Computed values

Crystal, Symmetry, Case, Functional, Remark, Result
Bi4SeSTe4, C2/m, C2/m order with 100% unlike pairs, PET-MAD-S 1.6+D3(BJ) (machine-learned potential), -, shear modulus (Hill average) 15.83 GPa; Young's modulus (Hill average) 40.39 GPa; highest zone-centre vibration of the computed cell 210.3 cm⁻¹; energy relative to the Pm order 0.194 meV/atom; Poisson's ratio (Hill average) 0.276
Zn3Mg3S4Se2, #156, -, PET-MAD-S 1.6 (machine-learned potential), -, shear modulus (Hill average) 23.64 GPa; Young's modulus (Hill average) 62.78 GPa; elastic constant C11 95.32 GPa; elastic constant C12 45.86 GPa; elastic constant C13 38.43 GPa; elastic constant C33 110.8 GPa
ZrPt2S6, C2/m, -, PET-OMAD-S+D3(BJ) (machine-learned potential), doubtful: it relaxed to a cell whose proportions differ from the given one's by over 8%, shear modulus (Hill average) 31.43 GPa; Young's modulus (Hill average) 79.54 GPa; Poisson's ratio (Hill average) 0.265
AgCu8, C2/m, -, PET-OMat-S (machine-learned potential), -, shear modulus (Hill average) 40.21 GPa; Young's modulus (Hill average) 109.6 GPa; energy relative to the I4/mmm structure 2.75 meV/atom; Poisson's ratio (Hill average) 0.362; longitudinal speed of sound in a polycrystal 4.522 km/s; transverse speed of sound in a polycrystal 2.101 km/s
MoMn2N, #160, -, PET-OMat-S (machine-learned potential), -, shear modulus (Hill average) 87.44 GPa; Young's modulus (Hill average) 231.3 GPa; energy relative to the P-6m2 structure 32.25 meV/atom; Poisson's ratio (Hill average) 0.323; longitudinal speed of sound in a polycrystal 6.257 km/s; transverse speed of sound in a polycrystal 3.203 km/s
Ni2LaSi2N, #123, -, MACE-MPA-0 (machine-learned potential), -, shear modulus (Hill average) 62.77 GPa; Young's modulus (Hill average) 164.8 GPa; elastic constant C11 182.1 GPa; elastic constant C12 138.6 GPa; elastic constant C13 103.6 GPa; elastic constant C33 269.8 GPa
Cr2Ti3C2N3, #107, -, PET-OMat-S (machine-learned potential), -, shear modulus (Hill average) 136.7 GPa; Young's modulus (Hill average) 340.1 GPa; elastic constant C11 409.0 GPa; elastic constant C12 171.0 GPa; elastic constant C13 100.6 GPa; elastic constant C33 431.2 GPa
Cu3PdAg4, #12, -, EAM (force field), -, shear modulus (Hill average) 37.87 GPa; Young's modulus (Hill average) 103.1 GPa; Poisson's ratio (Hill average) 0.361; longitudinal speed of sound in a polycrystal 4.176 km/s; transverse speed of sound in a polycrystal 1.946 km/s; elastic Debye temperature 263.8 K
Co2Al2Si, P-3m1, -, MACE-MPA-0 (machine-learned potential), -, shear modulus (Hill average) 95.44 GPa; Young's modulus (Hill average) 243.9 GPa; elastic constant C11 301.7 GPa; elastic constant C12 137.9 GPa; elastic constant C13 108.5 GPa; elastic constant C33 332.4 GPa
Ga4MoVHf, #119, -, PET-OMAD-S (machine-learned potential), -, shear modulus (Hill average) 85.22 GPa; Young's modulus (Hill average) 213.6 GPa; elastic constant C11 249.3 GPa; elastic constant C12 118.8 GPa; elastic constant C13 75.54 GPa; elastic constant C33 261.5 GPa
Sn2Y, #191, -, SevenNet-0 (machine-learned potential), doubtful: it relaxed to a cell whose proportions differ from the given one's by over 8%, shear modulus (Hill average) 10.66 GPa; Young's modulus (Hill average) 29.82 GPa; elastic constant C11 82.47 GPa; elastic constant C12 74.65 GPa; elastic constant C13 18.65 GPa; elastic constant C33 70.63 GPa
YBiCu2Te4, P2/m, -, MACE-MPA-0+D3(BJ) (machine-learned potential), -, shear modulus (Hill average) 18.97 GPa; Young's modulus (Hill average) 49.78 GPa; Poisson's ratio (Hill average) 0.312; longitudinal speed of sound in a polycrystal 3.121 km/s; transverse speed of sound in a polycrystal 1.631 km/s; elastic Debye temperature 180.6 K